Simulation summary

formula & symmetry & theory & formation energy from the elements [eV/atom] \\
\hline
Ge2Sc6SeTe3 & C2/m, monoclinic & r2SCAN meta-GGA & -1.34 \\
Zr3IrAl3Si2 & P-62m & r2SCAN meta-GGA & -0.85 \\
AsPSr2Zn & Cmc2_1, orthorhombic & r²SCAN+rVV10 & -1.13 \\
Fe2I8KSr & P1, triclinic & r²SCAN+U+rVV10 & -0.90 \\
P2Rb4Se9 & C2/c, monoclinic & r²SCAN+rVV10 & -0.80 \\
V5Ru4Rh & P4/mmm & r2SCAN meta-GGA & -0.31 \\
B2Ir2Y & Fddd, orthorhombic & r2SCAN meta-GGA & -0.84 \\
CoLa4Mn3O12 & P-1, triclinic & r²SCAN+U & -2.93 \\